DFT results

r2SCAN+D3(BJ) run on LuSbBr6 in C2 (remark: without LO-TO splitting) finished: highest optical phonon frequency at Γ = 191 cm-1
DFT (PBEsol) run on Ba2AuCuAl6 in R-3m (remark: without LO-TO splitting) finished: highest optical phonon frequency at Γ = 453 cm-1